1. InScO3 (P3m1, #156), ε_biax = -1.2% in the (11-20) plane: GGA-PBEsol (remark: doubtful) hole mass (harmonic mean over directions) 1.252 m_e
2. Sb2SSeTe (R3m, #160), ε_biax = +1.5% in the (0001) plane: PBE+D3 hole mass (harmonic mean over directions) 0.210 m_e, energy relative to the unstrained cell 3.153 meV/atom, mean in-plane stress, positive in tension 1.217 GPa
3. In3GaSe3S, sheet, +1.5% biaxial strain in its plane: MS2 (remark: doubtful) hole mass (harmonic mean over directions) 3.011 m_e
4. LiSbSe2 (Cm): GGA-PBE (remark: doubtful: the gap is so narrow that the bands may be inverted) hole mass (harmonic mean over directions) 0.076 m_e
5. ScGaAl2N4 (P-42m): GGA-PBEsol hole mass (harmonic mean over directions) 2.646 m_e, shear modulus (Hill average) 76.94 GPa, Young's modulus (Hill average) 202.0 GPa, elastic constant C11 238.2 GPa, elastic constant C12 147.9 GPa
6. W2Mo2STe7 (Pm, #6), ε_[100] = +2%, uniaxial: r²SCAN hole mass (harmonic mean over directions) 1.621 m_e
7. GeSi9 (Cm): DFT-LDA hole mass (harmonic mean over directions) 0.205 m_e
8. BiBr (C2/m, #12): rVV10 (remark: doubtful: the gap is so narrow that the bands may be inverted) hole mass (harmonic mean over directions) 0.384 m_e